Compound  Symmetry  Functional  Calculated energy band gap [eV]
TaNi6Cu  P-6m2  HSE06 hybrid DFT  0.00